Simulation summary

Mn3Ir4Ga(0001) [No. 187] | r2SCAN meta-GGA | surface energy: 1.94 J/m²
MoRe7Fe4(0001) [No. 160] | r2SCAN meta-GGA | surface energy: 2.42 J/m²